First-principles data

SCAN run on GaSe, sheet finished: ionization potential = 6.09 eV
MEAM (force field) run on Fe2CoNi intermetallic (Pmma) (remark: doubtful: it relaxed to a cell whose proportions differ from the given one's by over 8%) finished: bulk modulus = 211 GPa
CHGNet 0.3.0 (machine-learned potential) run on CoNiZrTiO6 (R3) finished: elastic Debye temperature = 409.5 K
DFT (LDA) run on titanium iron tin carbide Ti2Fe4SnC (P4/mmm) finished: volume = 11.1 Å³/atom